Calculated properties

## (0 0 1)-oriented PtSbTe surface (P2$_{1}$3, #198), 9.8 Å film
r²SCAN+SOC results
density of states within about 0.2 eV of the Fermi energy: 0.389 states/eV per atom

## Ir$_{5}$Ge$_{7}$ (I4mm, #107), Ir$_\text{Ge}^{0}$ (site 3 of 3), 36-atom cell, Ge-rich
r²SCAN results
formation energy: 2.04 eV

## (1 0 0)-oriented In$_{2}$AlPAs$_{2}$ surface (I-4m2, #119), 8.3 Å film
GGA-PBEsol results
EA: 4.05 eV

## Mn$_{2}$FePtNiPd$_{7}$ (Cm, #8)
PET-OMat-S (machine-learned potential) results
volume per atom: 14.6 A^3/atom

## (1 0 0)-oriented LaSnSe surface (P4/nmm, #129), 4.2 Å film
r²SCAN results
average nearest-neighbor distance: 2.848 angstrom
slab thickness between the outermost nuclei: 3.380 angstrom
shortest interatomic distance: 2.765 angstrom

## Zn$_{2}$HgSe$_{3}$ (P1, #1)
PBEsol0 results
calculated VBM–CBM gap: 1.42 eV

## (1 0 0)-oriented BaMnRuP$_{2}$ surface (I-4m2, #119), 5.8 Å film
r²SCAN results
calculated VBM–CBM gap: 0.00 eV

## RhAu$_{2}$Zn$_{3}$ (P4/mmm, #123)
r²SCAN results
density of states within about 0.2 eV of the Fermi energy: 0.242 states/eV per atom

## W$_{2}$S$_{3}$Se (P3m1, #156), Ta$_\text{W}$ (next to 3 S and 3 Se), 25% Ta
HSE03 results
remark: doubtful: the moment doesn't fit the electron count, so bands are partly filled on this k-mesh
calculated energy separation between the highest filled and lowest empty states: 0.000 eV
net spin magnetic moment per cell: 0.520 Bohr magnetons
maximum spin magnetic moment on a single atom: 0.301 Bohr magnetons

## In5Te2Se2S (R3m), (11-20) surface, 6.2 Å film
r²SCAN results
specific surface energy: 0.27 J m-2

## HfTaSb2 (P21)
HSE results
volume per atom: 20.7 A^3/atom

## Ir4Cu (I4/m), (101) surface, 6.4 Å film
HSE results
density of states within about 0.2 eV of the Fermi energy: 0.667 states/eV per atom

## Mn2FeTaO6 (R3), Ag substituting for Mn (site 1 of 2), 1 in 8
r²SCAN results
net spin magnetic moment per cell: 16 Bohr magnetons
maximum spin magnetic moment on a single atom: 4.281 Bohr magnetons

## (1 1 0)-oriented HfNbIn surface (I4mm, #107), 17.5 Å film
r²SCAN+D3(BJ) results
specific surface energy: 2.10 J m-2

## Ti2Nb3N5 (C2/m), (100) surface, 10.2 Å film
mBEEF results
workfunction: 3.24 eV

## (0 0 1)-oriented Sr$_{3}$AgIn surface (Cmcm, #63), 8.5 Å film
r²SCAN+D3(BJ)-ATM results
density of states within about 0.2 eV of the Fermi energy: 0.855 states/eV per atom

## BaLa$_{2}$FeS$_{5}$ (I4/mcm, #140), Sb$_\text{Fe}$, 1 in 4
r²SCAN+rVV10 results
remark: doubtful: it includes the strain energy of another functional's geometry
substitution energy: 2.79 eV

## TaW$_{3}$S$_{2}$Se$_{6}$ (Pm, #6), As$_\text{Se}$ (site 5 of 6), 1 in 12
rVV10 results
substitution energy: 1.32 eV

## Sr$_{5}$Al$_{6}$ (P-6m2, #187), Va$_\text{Sr}^{0}$ (16-fold site), 33-atom cell, Al-rich
PET-OMAD-S (machine-learned potential) results
formation energy: 0.97 eV

## Ba2MgGa3Al4 (P-4m2), neutral Al vacancy (site 3 of 3), 30-atom cell, from the pure elements
GGA-PBEsol results
formation energy: 0.51 eV

## MgCd$_{5}$Se$_{2}$Te$_{4}$ (P3m1, #156), Sb$_\text{Te}$ (site 3 of 4), 1 in 12
r²SCAN results
remark: doubtful: the moment doesn't fit the electron count, so bands are partly filled on this k-mesh
net spin magnetic moment per cell: 0.556 Bohr magnetons
maximum spin magnetic moment on a single atom: 0.176 Bohr magnetons

## (0 1 0)-oriented Co$_{4}$Ni surface (Immm, #71), 7.0 Å film
HSE results
remark: doubtful: it includes the strain energy of another functional's geometry
specific surface energy: 1.81 J m-2

## A15 V$_{3}$Ir (Pm-3n, #223), Zr$_\text{V}$, 1 in 24
PET-OMat-S (machine-learned potential) results
substitution energy: 0.88 eV

## Sc$_{5}$AuAl$_{4}$ (P4/mmm, #123), Va$_\text{Sc}^{0}$ (site 3 of 3), 40-atom cell, from the pure elements
GGA-PBEsol results
formation energy: 1.47 eV

## Pd$_{2}$CuIn (P3m1, #156)
HISS results
density of states within about 0.2 eV of the Fermi energy: 0.289 states/eV per atom
mean carrier speed at the Fermi energy: 8.926 10⁵ m/s

## (0 1 0)-oriented Ba$_{2}$AuSe surface (Pmmn, #59), 13.1 Å film
LDA results
remark: doubtful: it includes the strain energy of another functional's geometry
specific surface energy: 0.51 J m-2

## Bi3InSe6 (Cmc21)
r²SCAN+D3(BJ)-ATM results
remark: doubtful
hole conductivity effective mass (directional harmonic mean): 0.517 m_0

## Ti$_{6}$In$_{2}$N (Fm-3m, #225)
vdW-DF-cx results
density of states within about 0.2 eV of the Fermi energy: 1.453 states/eV per atom

## CrRu$_{5}$Si$_{4}$ (P4/mmm, #123)
PET-OMat-S (machine-learned potential) results
remark: not the ground state
enthalpy of formation: -0.50 eV/atom

## MgCd2Te3 (Cmc21), (110) surface, 4.5 Å film
GGA-PBEsol results
valence band maximum below the vacuum level: 5.76 eV

## (1 1 0)-oriented BaAg$_{3}$Sb$_{2}$ surface (C2/m, #12), 13.2 Å film
HSE results
density of states within about 0.2 eV of the Fermi energy: 0.120 states/eV per atom

## Al$_{3}$B$_{4}$N$_{6}$As (R3m, #160)
rev-vdW-DF2 results
density of states within about 0.4 eV of the Fermi energy: 0.057 states/eV per atom